First-principles data

fcc Sn (110) (8.5 Å thin film) was studied in PBE, where its mean nearest-neighbor separation equals 3.189 Å, its slab thickness between the outermost nuclei equals 6.265 Å and its minimum atomic pair distance r_min equals 3.132 Å.
monoclinic YScIn2N4 (010) (C2/m, #12) (8.4 Å thin film) was studied in PBE, where its mean nearest-neighbor separation equals 2.233 Å, its slab thickness between the outermost nuclei equals 6.741 Å and its minimum atomic pair distance r_min equals 2.109 Å.
theta-TaN (11-20) (10.2 Å thin film) was studied in PBEsol, where its mean nearest-neighbor separation equals 2.155 Å, its slab thickness between the outermost nuclei equals 8.600 Å and its minimum atomic pair distance r_min equals 2.051 Å.
A (001) film of KI (approximately 10 Å thick, with Na on the outermost K sites) was studied in PBEsol, where its mean nearest-neighbor separation equals 3.280 Å, its thickness t measured between outermost atomic centres equals 6.812 Å and its substituent–host nearest-neighbor distance in the film equals 3.154 Å.
trigonal CdZnSeTe (11-20) (P3m1, #156) (8.7 Å thin film) was studied in PBE, where its mean nearest-neighbor separation equals 2.563 Å, its slab thickness between the outermost nuclei equals 7.538 Å and its minimum atomic pair distance r_min equals 2.434 Å.
rhombohedral InGaPAs (11-20) (R3m, #160) (10.3 Å thin film) was studied in PBE, where its mean nearest-neighbor separation equals 2.487 Å, its slab thickness between the outermost nuclei equals 9.284 Å and its minimum atomic pair distance r_min equals 2.372 Å.
pyrite PdSe2 (001) (12.7 Å thin film) was studied in PBEsol, where its mean nearest-neighbor separation equals 2.459 Å, its slab thickness between the outermost nuclei equals 10.83 Å and its minimum atomic pair distance r_min equals 2.400 Å.
The (111) surface of PdAl2 (Fm-3m) (17.2 Å film) was studied in PBE, where its mean nearest-neighbor separation equals 2.542 Å, its slab thickness between the outermost nuclei equals 14.77 Å and its minimum atomic pair distance r_min equals 2.492 Å.
rhombohedral Zr2CN (11-20) (R-3m, #166) (9.8 Å thin film) was studied in PBEsol, where its mean nearest-neighbor separation equals 2.217 Å, its slab thickness between the outermost nuclei equals 8.109 Å and its minimum atomic pair distance r_min equals 2.170 Å.
orthorhombic TaMo (010) (Cmmm, #65) (11.7 Å thin film) was studied in PBE, where its mean nearest-neighbor separation equals 2.748 Å, its slab thickness between the outermost nuclei equals 9.318 Å and its minimum atomic pair distance r_min equals 2.720 Å.
A sheet of Hf3Se4STe was studied in PBE, where its mean nearest-neighbor separation equals 2.645 Å, its thickness t measured between outermost atomic centres equals 3.431 Å, its length of lattice vector a equals 6.547 Å, its lattice parameter b equals 11.35 Å, its mean interatomic distance between selenium and its 3 nearest neighbouring atoms equals 2.685 Å and its mean interatomic distance between sulfur and its 3 nearest neighbouring atoms equals 2.544 Å.
Within PBEsol, fcc Ag (110) (10.0 Å thin film) is found to have a mean nearest-neighbor separation of 2.806 Å, a slab thickness between the outermost nuclei of 8.429 Å and a minimum atomic pair distance r_min of 2.794 Å.
Within PBEsol, trigonal MoSi3C4 (11-20) (P3m1, #156) (4.6 Å thin film) is found to have a mean nearest-neighbor separation of 1.836 Å, a slab thickness between the outermost nuclei of 3.167 Å and a minimum atomic pair distance r_min of 1.778 Å.
Within PBEsol, orthorhombic Fe2PtPd (110) (Pmmm, #47) (8.7 Å thin film) is found to have a mean nearest-neighbor separation of 2.594 Å, a slab thickness between the outermost nuclei of 6.507 Å and a minimum atomic pair distance r_min of 2.583 Å.
rhombohedral LaGaO3 (11-20) (R-3c, #167) (8.3 Å thin film) was studied in PBEsol, where its mean nearest-neighbor separation equals 2.017 Å, its slab thickness between the outermost nuclei equals 7.452 Å and its minimum atomic pair distance r_min equals 1.883 Å.
Within rev-vdW-DF2, a sheet of orthorhombic GeS (Pnma) (2 layers) is found to have a mean nearest-neighbor separation of 2.433 Å, a thickness t measured between outermost atomic centres of 7.860 Å and an average spacing between neighboring layers of 5.238 Å.
Within PBEsol, the (100) surface of RhNiAs (P4/nmm) (7.1 Å film) is found to have a mean nearest-neighbor separation of 2.351 Å, a slab thickness between the outermost nuclei of 5.399 Å and a minimum atomic pair distance r_min of 2.324 Å.
orthorhombic BaSrCuO3 (010) (Imm2, #44) (4.0 Å thin film) was studied in PBEsol, where its mean nearest-neighbor separation equals 2.089 Å, its slab thickness between the outermost nuclei equals 2.889 Å and its minimum atomic pair distance r_min equals 1.860 Å.
rhombohedral YTaC2 (11-20) (R-3m, #166) (4.9 Å thin film) was studied in LDA, where its mean nearest-neighbor separation equals 2.187 Å, its slab thickness between the outermost nuclei equals 3.428 Å and its minimum atomic pair distance r_min equals 2.087 Å.
A sheet of monoclinic WMoS3Se (Cm, #8) (3-layer slab) was studied in PBE+D3(BJ), where its mean nearest-neighbor separation equals 2.422 Å, its thickness t measured between outermost atomic centres equals 15.62 Å and its average spacing between neighboring layers equals 6.162 Å.
orthorhombic Mg2CdZnO4 (010) (Amm2, #38) (8.0 Å thin film) was studied in PBE, where its mean nearest-neighbor separation equals 1.940 Å, its slab thickness between the outermost nuclei equals 7.026 Å and its minimum atomic pair distance r_min equals 1.891 Å.
Within PBEsol, the (100) surface of HfTiO4 (C2/m) (15.0 Å film) is found to have a mean nearest-neighbor separation of 1.962 Å, a slab thickness between the outermost nuclei of 13.89 Å and a minimum atomic pair distance r_min of 1.907 Å.
A sheet of rhombohedral ordered TiCl1.5Br1.5 (R3, #146) (number of layers: 1) was studied in PBE+D3(BJ), where its mean nearest-neighbor separation equals 2.478 Å, its thickness t measured between outermost atomic centres equals 2.917 Å and its length of lattice vector a equals 6.172 Å.
Within PBE, Cs2SnI6 double perovskite (111) (20.9 Å thin film) is found to have a mean nearest-neighbor separation of 3.190 Å, a slab thickness between the outermost nuclei of 17.30 Å and a minimum atomic pair distance r_min of 2.898 Å.